At the DFT-HSE06 level, O_i near the a-HfO2/a-In3GaZn2O8 interface (5.8 Å into the amorphous In3GaZn2O8 from interface 2, bonded to 1 O at charge +2, bonded to 1 Ga + 2 In + 1 Zn at charge -2, Fermi level at the VBM of amorphous In3GaZn2O8, against O2 molecules) (remark: one site in one model; the defect moves or rebonds away from this site; not converged with the cell's size; not checked against measurements) shows a formation energy (charge +1) of 0.51 eV and a formation energy (charge -2) of 4.43 eV.
According to r²SCAN+rVV10//rev-vdW-DF2, Ti(CH3NCH2)* on N/Ti-terminated TiN(100) (remark: the same calculation in rev-vdW-DF2 missed its lab check) has a formation energy (against Ti(s), CH4(g), NH3(g) and H2(g)) of 2.77 eV.
According to r²SCAN+rVV10//rev-vdW-DF2, atomic Si adsorbed on Si-terminated tetragonal WSi2(112) (remark: the same calculation in rev-vdW-DF2 missed its lab check) has a formation energy (against SiH4(g) and H2(g)) of -0.06 eV.
According to rev-vdW-DF2, a self-adatom on Mo(110) precovered with 10.7 F atoms nm⁻² (A = 1.12 nm²) (remark: this method missed its lab check on clean surfaces; the layer rearranges into a higher form than its reference, and a lower one may exist; the layer has a lower arrangement that the search missed) has a formation energy (against Mo(s)) of 1.57 eV and a change in adsorption energy from the clean surface (positive if weaker) of 0.45 eV.